DFT results

Crystal  Space group  System  experiment  Functional  Remark  Result
monoclinic GeSi3  P2/m  -  Si0.75Ge0.25 (alloy, amorphous): thermal conductivity 0.76 W/(m K) (298 K, sputtered film, out-of-plane)  PBEsol  -  lowest q = 0 optical phonon frequency ν_opt (minus sign if imaginary) 78.23 cm-1; Tr(κL)/3 at 300 K 52.38 W/m-K; average κL at 300 K (isotopically pure) 58.10 W/m-K
NiAlGe  F-43m  +0.8% uniaxial strain along [110]  -  HSE06  -  lowest q = 0 optical phonon frequency ν_opt (minus sign if imaginary) 208.0 cm-1
tetragonal LaAu2Sn2  I4/mmm  -  -  PBEsol  -  lowest q = 0 optical phonon frequency ν_opt (minus sign if imaginary) -42.20 cm-1
orthorhombic AuAsS  Pnma  -  -  PBEsol  -  lowest q = 0 optical phonon frequency ν_opt (minus sign if imaginary) 17.00 cm-1
tetragonal SnGeO2  P4/nmm  [100] axis strained by +2%, remaining dimensions unchanged  -  rVV10  -  lowest q = 0 optical phonon frequency ν_opt (minus sign if imaginary) -113.1 cm-1
tetragonal CdGeN2  I-4m2  -  -  PET-OMat-S (machine-learned potential)  -  lowest q = 0 optical phonon frequency ν_opt (minus sign if imaginary) -31.32 cm-1
orthorhombic RuAl2  Fddd  -0.75% [010] uniaxial strain  -  r2SCAN  -  lowest q = 0 optical phonon frequency ν_opt (minus sign if imaginary) 131.3 cm-1
hexagonal Nb2SiC  P63/mmc  -  -  PBEsol  -  lowest q = 0 optical phonon frequency ν_opt (minus sign if imaginary) 111.7 cm-1; ab-plane electron-phonon resistivity at 300 K 19.81 μΩ·cm; c-axis resistivity due to electron-phonon scattering at 300 K 12.92 μΩ·cm; electron-phonon coupling strength λ 0.368; electronic mean free path ℓ at 300 K 9.058 nm
rhombohedral Cd4HgS4Se  R3m  -  -  PET-OMat-S (machine-learned potential)  -  lowest q = 0 optical phonon frequency ν_opt (minus sign if imaginary) 22.74 cm-1
hcp Ti  -  [11-20] axis strained by +1%, remaining dimensions unchanged  -  r2SCAN  -  lowest q = 0 optical phonon frequency ν_opt (minus sign if imaginary) 147.1 cm-1
cubic Y4C3  I-43d  -  -  r2SCAN  -  lowest q = 0 optical phonon frequency ν_opt (minus sign if imaginary) 73.17 cm-1
rhombohedral BaMgC2O6  R-3  -  -  HSE06  -  lowest q = 0 optical phonon frequency ν_opt (minus sign if imaginary) 44.79 cm-1
In2GaTe3  P-3m1  -  -  vdW-DF2  -  lowest q = 0 optical phonon frequency ν_opt (minus sign if imaginary) 24.95 cm-1
triclinic Ag2AlGaSSe3  P1  -  -  PET-OMAD-S (machine-learned potential)  -  lowest q = 0 optical phonon frequency ν_opt (minus sign if imaginary) 24.04 cm-1
rhombohedral ScI3  R-3  (0001) plane strained biaxially by +3%, remaining dimensions unchanged  -  r²SCAN+D3(BJ)  -  lowest q = 0 optical phonon frequency ν_opt (minus sign if imaginary) 41.42 cm-1
orthorhombic YSc2AlN4  Cmmm  -  -  PET-OMat-S (machine-learned potential)  -  lowest q = 0 optical phonon frequency ν_opt (minus sign if imaginary) 117.4 cm-1
monoclinic Li2MgI4  C2/m  -  -  PET-OMat-S (machine-learned potential)  -  lowest q = 0 optical phonon frequency ν_opt (minus sign if imaginary) 31.60 cm-1
cubic TiRu2  Fd-3m  -  -  AM05  -  lowest q = 0 optical phonon frequency ν_opt (minus sign if imaginary) -52.91 cm-1
La2BiSb2  Immm  -  -  MACE-MPA-0 (machine-learned potential)  -  lowest q = 0 optical phonon frequency ν_opt (minus sign if imaginary) 44.00 cm-1
tetragonal TiRh4  I4/m  -  -  PBEsol  -  lowest q = 0 optical phonon frequency ν_opt (minus sign if imaginary) 158.2 cm-1; ab-plane electron-phonon resistivity at 300 K 23.91 μΩ·cm; c-axis resistivity due to electron-phonon scattering at 300 K 26.30 μΩ·cm; electron-phonon coupling strength λ 0.319; electronic mean free path ℓ at 300 K 5.766 nm
tetragonal WPtAu  P4/nmm  -  -  HISS  -  lowest q = 0 optical phonon frequency ν_opt (minus sign if imaginary) 36.31 cm-1
rhombohedral SnZrCl6  R-3  -0.8% [0001] uniaxial strain  -  PBEsol  -  lowest q = 0 optical phonon frequency ν_opt (minus sign if imaginary) 51.34 cm-1
rhombohedral Sb2S2Se  R-3m  (0001) plane strained biaxially by -2.25%, remaining dimensions unchanged  -  PET-MAD-S 1.6+D3(BJ) (machine-learned potential)  -  lowest q = 0 optical phonon frequency ν_opt (minus sign if imaginary) 59.67 cm-1
rhombohedral ScNiF6  R-3  -  -  PBEsol  doubtful  lowest q = 0 optical phonon frequency ν_opt (minus sign if imaginary) 65.56 cm-1